Simulation summary

| Compound | Symmetry | Case | Functional | Remark | N(E) within ~0.2 eV of E_F [states/eV per atom] |
|---|---|---|---|---|---|
| NbWS₄ | - | free-standing 2D crystal, biaxially strained in plane by +4% | rSCAN | - | 0.355 |
| AuTe₂Cl | Cmcm | at 1.5 gigapascals | LDA | doubtful | 0.080 |